| Compound | Space group | System | Functional | Remark | Result |
|---|---|---|---|---|---|
| rhombohedral AlF3 | - | Au interstitial, in the growth that favours it most, with chemical potentials relative to the elements of 0 eV for Au | r²SCAN with HSE06 band edges | a lower state may be missing; an unsure finite-size correction; not checked against measurements | formation energy E_f of the defect with charge +3 for a Fermi level at the top of the valence band -2.36 eV; formation energy E_f of the defect with charge +2 for a Fermi level at the top of the valence band -2.44 eV |
| gaseous CrCp(CO)(NO) | - | name: carbonyl(cyclopentadienyl)(nitrosyl)chromium | r²SCAN-D4//ωB97X-D3(BJ) | not checked against measurements; a ground state's spin is unsure | adiabatic ionisation potential (AIP) 7.21 eV |
| amorphous indium gallium zinc oxide with an atomic ratio of In:Ga:Zn = 4:1:1 | - | O atom (bonded to 2 In and 1 Ga; 3.78 Å from the defect) at interstitial H (charge +1; as a hydroxyl; nearest metals In at 2.5 Å, In at 2.5 Å, In at 2.8 Å, In at 3.0 Å and In at 3.3 Å) | DFT-r2SCAN | not checked against measurements; a learned potential made the glass; without the cell's charged background, about 0.2 eV higher per unit of positive charge; with the core hole its sign may differ | initial-state O 1s binding energy relative to the average for oxygen in the defect-free film -0.20 eV; initial-state ΔBE(O 1s) vs. the same atom without the defect 0.07 eV |
| diffusion of the pair of substitutional As and a vacancy on Si sites along the Σ19 (331)[1-10] symmetric tilt grain boundary in diamond-cubic Si | - | charge 0 | DFT-r2SCAN | not checked against measurements | migration energy along [1-10] 1.77 eV; migration energy along [11-6] 2.29 eV; excess migration barrier over bulk for the easiest direction 0.63 eV; migration barrier in the easiest direction minus the bulk's, plus the segregation energy -0.36 eV |
| the product complex of the gas-phase abstraction Ni(tmeda)Cl2 + F → Ni(CH3N(CH2)CH2CH2N(CH3)CH3)Cl2 + HF | - | doublet; tmeda: tetramethylethylenediamine | ωB97X-D3(BJ) | spin-contaminated | relative entropy at 298 K and 1 bar (vs. separated reactants) -115.3 J/(mol K); overall charge on the first reactant's atoms by Hirshfeld (stockholder) partitioning 0.25 e; Nα − Nβ on the first reactant fragment 1.00 |
| dissociation of adsorbed SiH3CH3 into adsorbed CH3 and SiH3 on the Si-terminated (111) surface of C54 TiSi2 carrying 3.7 N(CH3)2 per nm² | - | 1.36 nm² cell | RPBE//rev-vdW-DF2 | the layer rearranges into a higher form than its reference, and a lower one may exist; it binds differently on the clean surface | transition-state energy relative to that on the clean surface, both referenced to the gas phase 1.51 eV |
| bixbyite O3Y2 | - | O vacancy complexed with a Ge substitutional on Y, charge +1, on the Y site with 6 O at 2.25 to 2.33 Å, atom: Ge with 3 O at 1.92 to 1.96 Å, part of the defect | PBEsol ΔSCF on r²SCAN geometries | such values missed their lab check | Ge 2p XPS chemical shift vs. Ge on the Y site (q = +1) -1.23 eV |
| wet-etch step in which HF in water breaks the In-O bond of the In2O3 cluster model InCl2(H2O)-OIn(OH)2(H2O) | - | 3 further explicit waters, etchant at 1 mol/L, a path on which the metal first binds the new group | ωB97M-V/SMD//B3LYP-D4 | this method missed its lab check; the metal has fewer neighbors than in many solids, so may react far more easily than its film; the metal may hold too few waters; ωB97M-V's barriers on metals are below measured ones; forms with a further bridge, which can be much lower, were left out | in vacuo electronic energy contribution to the free energy of activation at 25 °C 45.5 kJ mol⁻¹; solvation part of ΔG_act (continuum model, T = 25 °C) -8.2 kJ mol⁻¹; zero-point correction to the Gibbs free energy barrier at 25 °C -2.7 kJ mol⁻¹; finite-temperature enthalpy correction to the Gibbs free energy barrier (without ZPVE) at 25 °C -2.9 kJ mol⁻¹; entropic component of the activation free energy (−TΔS, 25 °C) 5.0 kJ mol⁻¹ |
| amorphous indium gallium zinc oxide with an atomic ratio of In:Ga:Zn = 3:1:2 | - | O atom (bonded to 3 In and 1 Ga; 3.87 Å from the defect) at an O vacancy holding one H (charge +1; as H on metal; the missing O was bonded to 1 In and 2 Zn; nearest metals Zn at 1.9 Å, Zn at 2.0 Å, In at 2.1 Å, In at 3.3 Å and Ga at 3.4 Å) | DFT-r2SCAN | not checked against measurements; a learned potential made the glass; without the cell's charged background, about 0.2 eV higher per unit of positive charge; with the core hole its sign may differ | initial-state O 1s binding energy relative to the average for oxygen in the defect-free film 0.05 eV; initial-state ΔBE(O 1s) vs. the same atom without the defect 0.09 eV |
| the gas-phase oxidative addition RhCl(CO) + H2S → RhH(SH)Cl(CO) | - | - | ωB97X-D3(BJ) | - | entropy of reaction at 298 K and 1 bar -144.3 J/(mol K); zero-point energy correction to the reaction enthalpy 9.3 kJ mol⁻¹ |
| CSi | P6_3mc, hexagonal | P_Si at the Si core of the vacancy-type Frank partial dislocation, 4H polytype, Burgers vector 1/4[0001], line along ⟨11-20⟩, fault plane (0001), lowest core structure found, one defect per 12.3 Å of line | DFT-r2SCAN | not checked against measurements | +1/0 charge-state transition energy at the dislocation core, referenced to the bulk valence band edge 1.29 eV; 0/-1 charge-state transition energy at the dislocation core, referenced to the bulk valence band edge 1.57 eV |
| amorphous In-Ga-Zn oxide (In:Ga:Zn = 5:1:3) | - | In atom (bonded to 5 O; 3.61 Å from the defect) at an O vacancy with one H 2.5 Å away (charge -1; as H on metal; the missing O was bonded to 3 In and 1 Zn; the metals nearest to the vacant site are In at 1.6 Å, In at 1.8 Å, Zn at 2.7 Å, In at 2.7 Å and In at 3.3 Å) | DFT-r2SCAN | not checked against measurements; a learned potential made the glass; metals trap two of the electrons, and in HSE06 such forms are almost never as stable as charge +1; without the cell's charged background, about 0.2 eV higher per unit of positive charge; with the core hole its sign may differ | initial-state In 1s binding energy relative to the average for indium in the defect-free film -0.12 eV; initial-state ΔBE(In 1s) vs. the same atom without the defect 0.00 eV |